{"formula": "cubic MnSi", "sg": "No. 198", "case": "with the lattice vectors of WSi", "xc": "r2SCAN", "bulk modulus [GPa]": 26}
{"formula": "Zr3PtGa5", "sg": "P-62m", "xc": "PBEsol", "density [g/cm³]": 8.804, "mean distance to the nearest neighbour [Å]": 2.637, "lattice constant a [Å]": 6.639, "lattice constant c [Å]": 4.039, "mean distance from the Zr site to its 15 nearest neighbours [Å]": 3.100}